Simulation summary

compound; space group; functional; Im ε_inter at ħω = 3 eV; Im ε_inter at ħω = 5 eV
Ag3AuPd2; No. 65; r2SCAN; 9.6; 4.4